First-principles data

Crystal; Case; Theory; Remark; Result
α-quartz SiO2(10-10) with 7.6 vicinal silanols per nm²; "band of the Si-O stretch of OH bonded to Si (mixed with the motion of the slab's own bonds; the lower in wavenumber of 2 such; 5 modes per cell), A_cell = 1.3 nm²"; PBEsol; "not checked against measurements; rough, from few k-points"; IR band intensity per simulation cell (sum over both field directions parallel to the surface) 1700 km/mol
Si(001)-(2×1):H surface; "band of the wag of SiH2 bonded to two Si (one mode per cell) at the reacting site before the step H* + H* → H2(g) (with one atom from each of two neighbouring top atoms that aren't dimerised (SiH-H and GeH-H); each site atom also has an outer H), A_cell = 2.4 nm²"; PBEsol; not checked against measurements; IR band intensity per simulation cell (electric field along the surface normal) 0.0 km/mol